Formula, System, Functional, Remark, Electron affinity (EA) [eV]
BiSbSeTe₂, two-dimensional crystal, WC, doubtful, 4.51
ordered PbSe₀.₅Te₀.₅, two-dimensional crystal, LDA, -, 3.89